Calculated properties

Formula; Space group; Functional; Remark; Result
RuIrCuAl3; P2/m, #10; r²SCAN; -; room-temperature resistivity 10.4 μΩ-cm
AlSn3C3N; Pm, #6; LAK; doubtful: it includes the strain energy of another functional's geometry; E_f 0.35 eV/atom
MgCdSn2Bi4; I-4, #82; LDA; -; E_f 0.05 eV/atom
LaLu2Cu; P4mm; SevenNet-l3i5 (machine-learned potential); -; bulk modulus B 48 GPa